Crystal, Space group, Case, Theory, Remark, Result
AgLiSO4, P6_3, -, GGA-PBE, -, hole effective mass (harmonic mean over directions) 4.897 m_0
Pb2HfTiS6, Pmm2, at 6 GPa, GGA-PBEsol, -, hole effective mass (harmonic mean over directions) 0.605 m_0
ordered Mg0.5Zn0.5F2, I4_1/amd, at 5 GPa, PBE+D3, doubtful, hole effective mass (harmonic mean over directions) 2.323 m_0
ordered GaP0.8As0.2, I-4m2, -, GGA-PBE, -, hole effective mass (harmonic mean over directions) 0.173 m_0
CePdSn, F-43m, -, r²SCAN, doubtful: the gap is so narrow that the bands may be inverted, hole effective mass (harmonic mean over directions) 0.927 m_0
TlBiS2, R-3m, -, GGA-PBE, -, hole effective mass (harmonic mean over directions) 0.225 m_0
Mg4HfTiO8, P222_1, -, PBEsol+U, doubtful, hole effective mass (harmonic mean over directions) 1.307 m_0
YScIn2N4, Fmmm, "ε_[010] = -1.5%, uniaxial", GGA-PBE, -, hole effective mass (harmonic mean over directions) 0.506 m_0; energy relative to the unstrained structure 1.909 meV per atom; stress along the uniaxial loading direction (positive for tension) -3.061 GPa